We ran DFT-r2SCAN on SnGe in No. 8 and found that its lowest ω_opt(Γ) (< 0 if imaginary) is 31.91 cm-1.